wurtzite AlN in P63mc, Si on Al's site, charge 0, spin 1/2, about Cs symmetry, nucleus: Al with 4 N at 1.88 to 1.91 Å, 5.22 Å from the atom with the most spin, mean of 2 alike
functional: PBEsol on HSE06 geometries
remark: this charge is never the stable one; the isotropic part lacks core polarization
²⁷Al isotropic hyperfine coupling constant: 38.5 MHz
axial hyperfine coupling constant b of ²⁷Al with A∥ = a + 2b: 0.73 MHz

alpha-Al2O3 in R-3c, Ge on Al's site, charge 0, spin 1/2, about C3 symmetry, nucleus: Al with 6 O at 1.84 to 1.99 Å, 3.46 Å from the atom with the most spin, mean of 3 alike
functional: DD-PBE0 on HSE06 geometries
remark: this charge is never the stable one; the isotropic part lacks core polarization
²⁷Al isotropic hyperfine coupling constant: 2.73 MHz
axial hyperfine coupling constant b of ²⁷Al with A∥ = a + 2b: 0.73 MHz